DFT results

rVV10 gives the (101) face of tetragonal Sn₂Ta [I4/mcm] (6.5 Å film) (remark: doubtful: the cells may differ in a second way, such as a distortion that only some of them made, so their differences needn't come from the stated change) a density of states N(E) averaged over approximately EF ± 0.2 eV of 0.730 states/eV per atom.
r²SCAN gives the (101) face of tetragonal Ga₆Sr [P4/nbm] (4.8 Å film) (remark: doubtful: the cells may differ in a second way, such as a distortion that only some of them made, so their differences needn't come from the stated change) a surface energy σ of 0.66 J m⁻².
GGA-PBEsol predicts that the (010) surface of Mg2GaGe [P21/m] (7.9 Å film) has a surface energy σ of 0.87 J m⁻².
r2SCAN+rVV10 predicts that orthorhombic Al₂Ni₃ [Fdd2] has a density of states N(E) averaged over approximately EF ± 0.4 eV of 0.603 states/eV per atom.
DFT-LDA predicts that the (101) face of tetragonal Bi₂CuTi₄ [I4/mcm] (10.9 Å film) has a density of states N(E) averaged over approximately EF ± 0.2 eV of 1.395 states/eV per atom.
r²SCAN gives the (112̄0) face of rhombohedral CoRh₄ [R3̄m] (7.9 Å film) a nearest-neighbor distance averaged over all atoms of 2.511 Å, a film thickness measured between the outermost atomic centers of 6.488 Å and a minimum distance between any two atoms of 2.366 Å.
HSE12 gives the (100) face of tetragonal AgAl₂Ti [I4̄m2] (7.8 Å film) a calculated VBM–CBM gap of 0.00 eV.
GGA-PBEsol predicts that BaAl4O7 [P63/m] (remark: doubtful) has a hole conductivity effective mass (directional harmonic mean) of 3.608 m₀.